First-principles data

[DD-r²SCAN] wurtzite AlN (space group P63mc), Si on N's site, net spin 2 μB at charge +3 and 3 μB at charge +2 (remark: one charge is never the lowest (negative U); the spin is unsure; one vibration describes it poorly; such values missed their lab check): Huang-Rhys parameter for charge state +3, from the relaxed geometry of charge state +2 = 28, effective phonon frequency ħΩ for charge state +3 in the +3/+2 configuration coordinate diagram = 55 meV, Huang-Rhys parameter for charge state +2, from the relaxed geometry of charge state +3 = 41, effective phonon frequency ħΩ for charge state +2 in the +3/+2 configuration coordinate diagram = 55 meV, emission FWHM at 0 K for electron capture in charge state +3 = 0.44 eV
[transition-state theory on rev-vdW-DF2//r²SCAN+rVV10] amorphous WO3 with an OH density of 4.1 nm⁻², as a model of native W oxide, reaction [C2H3O2]* + Ru(EtCp)2 → EtCp* + [C2H3O2]Ru(EtCp) (Ru(EtCp)2 = bis(ethylcyclopentadienyl)ruthenium) at a full inhibitor layer of acetic acid (bound by AcOH + OH* → C2H3O2* + H2O; 3.4 per nm²), less one molecule per cell,, lateral cell area 1.46 nm², under 10 Pa of gas (remark: not checked against measurements; a higher saddle may lie on the way; an inhibitor lifts off the surface, over an unknown barrier; from a constrained structure, not a true saddle; its electronic state is in doubt; may be too low, as electrons probably enter the slab's coarsely sampled conduction band; one patch of a glass that a learned potential made; with estimated vibrations): log k (base 10, k in s⁻¹) for the surface reaction from the adsorbed state at 250 °C = -10.6
[rev-vdW-DF2] the reaction CH3C(CH2)(CH3)NH2* → CH3C(CH)(CH3)NH2* + H* on Ir(111) (remark: not checked against measurements): energy change of the surface reaction, each species adsorbed on its own = -0.25 eV
[RPBE//rev-vdW-DF2] reaction cyclo[C(CH3)CH2CH2CH2CH2]* → cyclo[C(CH3)CH2CH2CH2CH]* + H* on Si-terminated ZrSi2(021) (axes c < a < b): activation energy from the adsorbed reactant = 1.54 eV
[r²SCAN+rVV10] non-crystalline HfO2 with fluorine at an areal density of 6.7 atoms/nm², band of the skeletal bend at Hf bonded to five F and O (mixed with the skeletal bend at Hf bonded to two F and four O; 2 modes per cell), A_cell = 1.2 nm² (remark: not checked against measurements; one small patch, and a learned potential made the glass; less sure, as it couples to atoms that were held): IIR per cell (E ⊥ surface) = 23 km/mol
[r2SCAN meta-GGA] a-InZnO (In:Zn = 1:2), In atom (neighbours O at 2.06, 2.11, 2.14, 2.17 and 2.20 Å; nearest metal Zn at 2.99 Å; 2.36 Å from the defect) at an O vacancy (charge +2; the missing O was bonded to 3 In and 2 Zn; nearest metals Zn at 2.2 Å, In at 2.4 Å, In at 2.4 Å, Zn at 2.4 Å and In at 2.6 Å) (remark: not checked against measurements; a learned potential made the glass; without the cell's charged background, about 0.2 eV higher per unit of positive charge; with the core hole its sign may differ): initial-state contribution to the In 1s binding energy shift from the average over In atoms in the defect-free film = 0.27 eV, initial-state In 1s core-level binding energy shift relative to the same atom in the defect-free structure = 0.49 eV
[HISS] Cl at an interstitial site in amorphous In-Ga-Zn oxide (In:Ga:Zn = 2:1:1 at. ratio), at a site where it rests at charge -1 as a chloride ion, with Cl bonded to Zn at 2.53 Å, Ga at 2.58 Å, In at 2.68 Å, Fermi level at the conduction band minimum, against ½Cl2 (remark: a learned potential made the glass; not checked against measurements; one site in one model): defect formation energy E^f[X^q] for q = -1 = -0.74 eV
[PBEsol at r²SCAN's lattice] silicon, aluminum substitutional, -1 charge state, Td symmetry: average Al–Si bond length (4 bonds of the defect Al, 64-site supercell, single k-point) = 2.411 angstrom
[r2SCAN meta-GGA] a-InGaO (In:Ga = 3:1), O atom (of a hydroxyl; neighbours Ga at 2.12 Å (which has 5 O), In at 2.23 Å (5 O), In at 2.25 Å (5 O); H at 0.989 Å; 0.99 Å from the defect) at interstitial H (charge +1; as a hydroxyl; nearest metals In at 2.4 Å, Ga at 2.6 Å, In at 2.7 Å, In at 2.9 Å and Ga at 3.2 Å) (remark: such values missed their lab check; a learned potential made the glass): ¹⁷O quadrupole coupling C_Q (eQV_zz/h) = -4.20 MHz, asymmetry parameter of the nuclear quadrupole interaction = 0.43
[PBE0-D3(BJ)] gaseous BCl(NMe2)2: magnitude of the dipole moment = 2.51 D, E(HOMO) = -6.26 eV, calculated frontier orbital energy gap = 5.99 eV, zero-point vibrational energy (ZPVE) = 452.8 kJ mol⁻¹, standard molar entropy S°_m(298 K) = 412 J/(mol K), harmonic frequency of the strongest IR band = 1582 cm⁻¹
[r²SCAN+rVV10] α-quartz SiO2(0001) with 9.7 geminal OH groups per nm², etch step (*O)2Si(OH)2 + HCl(g) → (*O)SiCl(OH)2 + *OH (HCl breaking the Si-O back bond), A = 1.44 nm² per surface cell: zero-point correction to the activation barrier from the adsorbed state = 0.08 eV, zero-point correction to the apparent activation barrier, measured from the separated reactants = 0.13 eV, zero-point energy correction to the pre-reaction adsorption energy = 0.05 eV, zero-point energy correction to the reaction energy, from separated reactants to product = 0.12 eV
[HSE06 on r²SCAN geometries] amorphous InGaZnO4 of low density (4.75 g/cm³), Zn atom (bonded to 4 O at 1.95 to 2.01 Å), defect-free, quenched sample 6 (remark: such values missed their lab check; a learned potential made the glass): electric quadrupole interaction constant C_Q(⁶⁷Zn) = 31.5 MHz
[r²SCAN ΔSCF on r²SCAN+rVV10 geometries] pristine ruthenium (0001) substrate, surface Ru atom (bonded to 12 Ru; 2.0 Å below the surface's top heavy atom; one of 16 alike): Ru 3d5/2 core-level binding energy relative to EF (calibrated against one experimental peak) = 280.16 eV, Ru 3d5/2 BE shift from the substrate signal = 0.17 eV, initial-state part of BE(Ru 3d5/2) − BE(substrate Ru 3d5/2) = 0.19 eV, Ru 3d5/2 final-state shift vs. the substrate line = -0.02 eV
[r²SCAN ΔSCF on r²SCAN+rVV10 geometries] pristine copper (111) substrate, C atom (bonded to 2 H, and to 3 Cu of the surface) of intact adsorbed CH2, surface concentration Γ = 1.14 nm⁻² (remark: not checked against measurements): C 1s binding energy shift relative to C bonded to 4 H in gas-phase CH4, with the work function of the adsorbate-free surface added = -3.42 eV, C 1s BE shift due to initial-state effects, relative to C with bonds to 4 H in CH4 vapor, with the adsorbate-free surface's WF added = 1.68 eV, C 1s binding-energy shift due to final-state effects, relative to carbon bonded to 4 hydrogen atoms in gaseous CH4, after adding the work function of the surface without adsorbates = -5.10 eV
[RPBE] isolated Rh adatom on Rh(111) with 0.25 ML of Co substituted into the surface layer (remark: not checked against measurements; the added element's arrangement is assumed): lowest-barrier direction's hop activation energy = 0.397 eV
[DD-RSH-CAM] m-zirconia, iron incorporated on the zirconium sublattice (remark: less sure for a partly filled d or f shell; this method missed its lab check): (1+/2+) double donor level above the valence band = 1.10 eV, (1+/2+) double donor level below the conduction band = 5.19 eV, (2-/1-) double acceptor level above the valence band = 4.45 eV, (2-/1-) double acceptor level below the conduction band = 1.84 eV